LaSnTe [P4/nmm]
functional: r2SCAN+rVV10
magnetic moment: 0.00 Bohr magnetons per atom